crystal	symmetry	case	theory	average volume per atom [Å³/atom]
NbO5V	P4/nmm	pressure: 6 GPa	PBEsol	13
Ga4LaTi2	I4/mmm	-	LDA	17